DFT results

DFT (PBEsol) predicts that GeSiV (P3₁12) has a DOS within ~0.4 eV of E_F of 0.499 states/eV per atom and a mixing energy relative to VSi₂ and VGe₂ in the P6422 structure of 31.24 meV atom⁻¹. HISS gives Al₄C₆Hf₂Zr (R3̄m) a DOS within ~0.4 eV of E_F of 0.087 states/eV per atom. r2SCAN meta-GGA gives a neutral As vacancy in YCu2As2 (P-3m1) (30-atom cell) an average outward breathing displacement of the defect's nearest neighbours of 0.672 Å and a maximum host-atom displacement of 0.773 Å. N12 gives the (001) surface of Na4UO5 (I4/m) (9.2 Å film) an E_vac − E_CBM of 2.14 eV. r2SCAN meta-GGA predicts that As_Cd in cinnabar-type cadmium telluride (on 1 of 12 sublattice sites) has a calculated energy gap between occupied and unoccupied states of 0.000 eV. r2SCAN meta-GGA predicts that the (100) facet of ordered W₀.₈Mo₀.₂ (I4/m) (10.6 Å thick film) has an average distance from each atom to its closest neighbor of 2.666 Å, a slab thickness between the outermost nuclei of 9.526 Å and a shortest interatomic contact of 2.593 Å. HSE06 hybrid DFT gives neutral Al_P (site 1 of 3) in ordered Ga₀.₇₅Al₀.₂₅P₀.₃₇₅As₀.₆₂₅ (Pm) (32-atom simulation cell) a calculated widest band gap in the vicinity of the Fermi level of 0.788 eV and a calculated energy gap between occupied and unoccupied states of 0.000 eV. HSE06 hybrid DFT gives As_Te (site 6 of 7) in ordered WS₀.₂₅Te₁.₇₅ (Pm) (on 1 of 14 sublattice sites) (remark: doubtful) a calculated widest band gap in the vicinity of the Fermi level of 0.650 eV, a net μ_spin per cell of 0.000 μ_B and a maximum atom-resolved spin moment of 0.000 μ_B.